Q: What does HSE06 give for Sc3InS6 (C2/c, no. 15)?
A: The theoretical minimum direct band gap is 2.33 eV and the theoretical Eg^SOC is 2.18 eV.

Task: estimate the r²SCAN result for a (110) slab of PmAu5 (F-43m, no. 216).
Answer: surface energy 0.99 J/m²

Q: What does r2SCAN+U give for Sr2CrO4 (I4/mmm)?
A: The shear modulus G is 81 GPa and the Young's modulus E is 203 GPa.

Task: estimate the r²SCAN result for Sr16Al24O49Se3 (F-43m, no. 216).
Answer: magnetization M 0.00 μ_B/atom

Task: estimate the the study of adsorption in HSE06+D4 (starting from r2SCAN+rVV10's structures) result for the (100) surface of Sc2GeS (I41/amd) (slab: large).
Answer: H adsorption energy (HSE06+D4) -0.14 eV

Q: What does HSE06 give for fcc Ne (Fm-3m)?
A: The theoretical minimum direct band gap is 14.35 eV.
Measurements on Ne (Fm-3m) find a band gap of 21.58 eV (solid).

Task: estimate the r²SCAN result for RbSmO2 (R-3m, no. 166) (remark: 4f levels left out).
Answer: theoretical electronic band gap 3.94 eV

Task: estimate the an optimally tuned hybrid (PBE-based, with a spin-orbit correction) result for MgCd2Se2S (Cmc2_1, no. 36).
Answer: theoretical optimally tuned hybrid-functional separation between the lowest direct gap and the fundamental gap 0.00 eV